r²SCAN run on a-InGaZnO4 at a low density of 4.75 g/cm³, O atom (bonded to 2 Ga and 1 Zn; 3.34 Å from the defect) at interstitial H (charge -1; as a hydroxyl; nearest metals Ga at 2.4 Å, Zn at 2.7 Å, In at 2.7 Å, In at 2.9 Å and Ga at 2.9 Å) (remark: not checked against measurements; a learned potential made the glass; it may ionize in a larger cell; metals trap two of the electrons, and in HSE06 such forms are almost never as stable as charge +1; without the cell's charged background, about 0.2 eV higher per unit of positive charge; with the core hole its sign may differ) finished: initial-state O 1s core-level binding energy shift relative to the O average in the defect-free film = 0.12 eV, O 1s binding energy shift in the initial-state approximation, relative to the same atom without the defect = -0.02 eV